Calculated properties

PBEsol run on K2Li2PtO4 (space group C2/m), -0.5% uniaxial strain along [001] finished: energy relative to the unstrained cell = 0.088 meV/atom, uniaxial stress, positive in tension = -0.455 GPa
PBEsol run on SnIn2AgAu2 (space group P-4m2, No. 115), (001) in-plane biaxial strain of -2.25% (remark: doubtful) finished: energy relative to the unstrained cell = 3.010 meV/atom
rigid-ion Morse (force field) run on Mg3Zn2O5 (space group C2/m), +1.5% biaxial strain in the (010) plane, other dimensions held finished: energy relative to the unstrained cell = 5.311 meV/atom, mean in-plane stress, positive in tension = 5.850 GPa
N12 run on Mg2Si (dimagnesium silicide) (space group Fm-3m, No. 225), (111) in-plane biaxial strain of +2% finished: energy relative to the unstrained cell = 7.192 meV/atom, mean in-plane stress, positive in tension = 2.801 GPa
PET-OMat-S (machine-learned potential) run on SnSi3 (space group Pmmn, No. 59), (010) in-plane biaxial strain of -2.25% finished: energy relative to the unstrained cell = 11.69 meV/atom, mean in-plane stress, positive in tension = -3.543 GPa
PBEsol run on Ge5Si3 (space group Pm, No. 6), (001) in-plane biaxial strain of +2.4% finished: energy relative to the unstrained cell = 13.56 meV/atom, mean in-plane stress, positive in tension = 3.987 GPa
revTPSS run on dreyerite (bismuth vanadium tetraoxide), +3% [001] uniaxial strain finished: energy relative to the unstrained cell = 7.986 meV/atom, uniaxial stress, positive in tension = 5.841 GPa
Tersoff (force field) run on Ge3Si (space group P-4m2, No. 115), -1.5% [001] uniaxial strain finished: energy relative to the unstrained cell = 1.727 meV/atom, uniaxial stress, positive in tension = -1.671 GPa
BEEF-vdW run on SrZnC2O6 (space group R-3), +1.5% biaxial strain in the (10-10) plane, other dimensions held finished: energy relative to the unstrained cell = 2.277 meV/atom, mean in-plane stress, positive in tension = 2.348 GPa
PBEsol run on Zn2MgS2Te (space group Imm2, No. 44), -1.6% [100] uniaxial strain finished: energy relative to the unstrained cell = 1.417 meV/atom, uniaxial stress, positive in tension = -1.196 GPa
OFR2 run on SrCsH2F (space group P4/mmm, No. 123), ε_biax = +3% in the (001) plane, all other strains zero finished: energy relative to the unstrained cell = 5.232 meV/atom, mean in-plane stress, positive in tension = 1.478 GPa
PBEsol run on Zn3SSe2 (space group I-4m2, No. 119), (001) in-plane biaxial strain of +1.6% finished: energy relative to the unstrained cell = 2.242 meV/atom, mean in-plane stress, positive in tension = 1.268 GPa